First-principles data

Q: What does r2SCAN ΔSCF give for an In atom (with a share of the trapped electrons; neighbours O at 2.17, 2.20, 2.22 and 2.25 Å; nearest metal In at 2.84 Å; 2.03 Å from the defect) at an O vacancy (charge 0; the missing O was bonded to 2 In, 1 Ga and 1 Zn; nearest metals In at 2.0 Å, In at 2.1 Å, Ga at 2.4 Å, Zn at 2.4 Å and In at 3.2 Å) in amorphous InGaZnO$_{4}$ (remark: not checked against measurements; a learned potential made the glass)?
A: The indium 3d core-level binding energy minus its mean value in the film without defects is -0.28 eV.